Calculated properties

| crystal | symmetry | system | method | result |
|---|---|---|---|---|
| Mo5 Ta4 | I4/mmm | - | r2SCAN | average partial charge on tantalum by Bader partitioning 0.33 e; average partial charge on molybdenum by Bader partitioning -0.26 e |
| CeHBrCl | P-6m2 | - | r²SCAN+rVV10 shifted to the HSE06 gap | direct optical absorption onset E_onset at 1 μm⁻¹ 4.21 eV; computed optical absorption onset relative to E_g 0.13 eV; direct optical absorption onset E_onset at 10 μm⁻¹ 4.28 eV; direct-transition absorption coefficient α(589 nm) 0.00 per μm; photovoltaic efficiency limit of a 0.5 μm film from direct optical transitions 0.0 % |
| Ag2 Si4 Sr3 | C2/m | - | r2SCAN | computed electronic band gap 0.0 eV |
| Ag3 Ni2 Y2 | Cmmm | - | r2SCAN | interband contribution to ε_2 at 3 eV 12; interband contribution to ε_2 at 5 eV 4.7 |
| C₃H₁₂N₁₂O₂ | P1̄ | - | r²SCAN with spin–orbit coupling | spin splitting of the valence band 0.00 meV; linear-in-k valence-band spin-splitting parameter 0.00 eV Å; conduction-band spin splitting 0.00 meV; spin-splitting strength α in the conduction band 0.00 eV Å |
| Rh1 Ru3 Ti4 | Pmmm | 99Ru Mössbauer spectrum | r2SCAN | ⟨δ⟩ relative to Ru metal 0.02 mm/s |
| O12 Se2 Tl1 V3 | P6₃ | - | r2SCAN | average QTAIM atomic volume of Tl 31.6 Å^3; average QTAIM atomic volume of V 6.5 Å^3; average QTAIM atomic volume of Se 15.9 Å^3; average QTAIM atomic volume of O 14.2 Å^3 |
| C₁₂H₃₀Cl₂N₂NiO₆ | P1̄ | - | r²SCAN+rVV10 | formation energy from the elements -0.4 eV per atom |
| Ag1 Cu1 Ir1 O4 | Imma | - | r²SCAN+U | electron occupation of the 2p subshell per oxygen atom 4.9; normalized first moment of the occupied O 2p projected density of states about E_F -4.41 eV |
| Ba2 Ni3 | P3̄m1 | - | r²SCAN+rVV10 | unscreened Drude plasma energy 2.75 eV; lowest unscreened intraband plasma energy over electric-field directions 2.02 eV; first (lowest) plasmon energy 6.57 eV; fraction of incident sunlight absorbed by an opaque specimen 46 %; daylight transmittance of a 10 nm film 38 %; width of the photon-energy range with hyperbolic dispersion 0.00 eV |
| CsCl-type SrTe | Pm-3m | - | r²SCAN+rVV10 | atomic volume 33 Å3/atom |
| Ga1 Mn1 Mo1 O6 | P4₂nm | - | r²SCAN+U | electron density-of-states effective mass 3.9 m0; electron effective density of states (Nc) at 300 K 2e+20 per cm³; energy offset of the next same-spin conduction band 0.00 eV; energy of the opposite-spin conduction band minimum above the CBM 0.72 eV; effective mass of holes 1.5 m0; hole density-of-states effective mass 3.1 m0 |